short-circuited Ru(0001)/wurtzite Al0.67Sc0.33N(0001)/Ru(0001) capacitor, 8 cation planes thick, ordered alloy with zigzag chains of the rarer cation, hcp Ru strained to fit the film, abrupt single-domain model, with 1/3 N removed for each outermost cation at its top interface by RPBE on r2SCAN+rVV10 geometries (remark: not checked against measurements) => difference in average electron barrier height of the two interfaces (polarization up minus down) -0.41 eV, energy difference between polarization states (up minus down) 0.49 J/m^2
a shorted capacitor of wurtzite AlN (0001) between Ru(0001) electrodes, 8 cation planes thick, hcp Ru strained to fit the film, abrupt single-domain model, with 1/3 H added for each outermost cation at its top interface by RPBE on r2SCAN+rVV10 geometries (remark: not checked against measurements; sensitive to the k-mesh) => difference in average electron barrier height of the two interfaces (polarization up minus down) -0.10 eV
ferroelectric o-phase (Pca21) Hf0.5Zr0.5O2 (001) layer between two grounded N-terminated TiN (111) contacts, 8 cation planes thick, ordered alloy, rock-salt TiN strained to fit the film, abrupt single-domain model, polarization counted from cubic fluorite, with 1/2 O removed for each outermost cation at its top interface by RPBE on r2SCAN+rVV10 geometries (remark: not checked against measurements; an electrode reconstructed) => difference in average electron barrier height of the two interfaces (polarization up minus down) -0.73 eV, energy difference between polarization states (up minus down) -0.66 J/m^2
short-circuited metal-ferroelectric-metal capacitor with (001)-oriented Pca21 Hf0.5Zr0.5O2 and RuAl(110) electrodes, 8 cation planes thick, ordered alloy, CsCl-type RuAl strained to fit the film, abrupt single-domain model, polarization counted from cubic fluorite, with 1/2 F added for each outermost cation at its top interface by PBEsol on r2SCAN+rVV10 geometries (remark: not checked against measurements) => difference in average electron barrier height of the two interfaces (polarization up minus down) 0.27 eV, energy difference between polarization states (up minus down) -0.35 J/m^2
short-circuited Mo(110)/wurtzite Al0.67Sc0.33N(0001)/Mo(110) capacitor, 8 cation planes thick, ordered alloy with zigzag chains of the rarer cation, bcc Mo strained to fit the film, abrupt single-domain model, with 1/3 N removed for each outermost cation at its top interface by r2SCAN+rVV10 (remark: not checked against measurements) => difference in average electron barrier height of the two interfaces (polarization up minus down) -0.09 eV, energy difference between polarization states (up minus down) 0.44 J/m^2, V_top for equally stable P↑ and P↓ states (first order) -0.20 V
polar Pca2_1 Hf0.5Zr0.5O2(111) slab between the (0001) faces of two ruthenium electrodes shorted together, 6 cation planes thick, ordered alloy, hcp Ru strained to fit the film, single domain, polarization counted from cubic fluorite, with Ga in place of all the outermost cations and 1/2 O removed for each outermost cation at its top interface by RPBE on r2SCAN+rVV10 geometries (remark: not checked against measurements; an interface reacted) => difference in average electron barrier height of the two interfaces (polarization up minus down) 0.16 eV, energy difference between polarization states (up minus down) -0.57 J/m^2